Computed values

bare Cu(110), surface Cu atom (bonded to 7 Cu, and to N of the adsorbate; 0.1 Å above the adsorbate-free surface's top heavy atom; one of 2 alike) beside the adsorbed product of the step NH3 → NH2* + H* (NH3 dissociates at a bond to H), coverage 0.93 per nm² | r2SCAN ΔSCF on r2SCAN+rVV10 geometries (remark: the product may have lower forms) | core-level Cu 2p3/2 binding energy (from the Fermi level, calibrated to one measured line) 932.30 eV | core-level Cu 2p3/2 binding-energy shift (relative to the substrate's own line) -0.50 eV | initial-state part of the Cu 2p3/2 shift (relative to the substrate's own line) -0.43 eV | final-state (screening) part of the Cu 2p3/2 shift (relative to the substrate's own line) -0.07 eV